- amorphous HfO2 surface bearing 6.7 OH groups per nm², reaction [C6H6N]* + Hf(NO3)4 → NO3* + [C6H6N]Hf(NO3)3 at a full inhibitor layer of aniline (bound by aniline + OH* → C6H6N* + H2O; 4.2 per nm²), less one molecule per cell,, 1.19 nm² supercell: HSE06-D3(BJ)//r2SCAN+rVV10 (remark: not checked against measurements; in the adsorbed product the ligand only bridges to the surface; one patch of a glass that a learned potential made) final-state energy with products adsorbed, relative to reactants at infinite separation -0.45 eV